First-principles data

Task: estimate the PBEsol on HSE06 geometries result for an O_N center in beta-Si₃N₄ (charge -2, spin 1/2, on the N site with 3 Si at a mean 1.74 Å, about C1 symmetry, nucleus: N with 3 Si at 1.73 to 1.78 Å, 1.78 Å from the atom with the most spin) (remark: this charge is never the stable one).
Answer: isotropic ¹⁴N hyperfine coupling a 40.7 MHz, axial ¹⁴N hyperfine coupling b (A∥ = a + 2b) 1.90 MHz, quadrupole coupling eQVzz/h of ¹⁴N -2.02 MHz and net spin on the atom (in its Voronoi cell) 0.058 electrons